Calculated properties

| Crystal | Space group | Method | Wavenumber of the lowest-lying optical phonon at the Brillouin zone centre (negative if imaginary) [cm^-1] |
|---|---|---|---|
| Ag3Cu2 | P4/nmm, #129 | MACE-MPA-0 (machine-learned potential) | 39.05 |